## K3Ac3US8 [R-3m]
r2SCAN+rVV10 results
conduction-band effective mass: 31.00 mₑ

## Rb3K(SeO3)2 [P-3m1]
r2SCAN results
conduction-band effective mass: 1.80 mₑ